{"formula": "Pt3Cd", "sg": "Cmmm", "xc": "r2SCAN meta-GGA", "L*": 85, "a* (CIELAB colour)": 0.00, "b* value": 6, "metric chroma C*_ab": 6}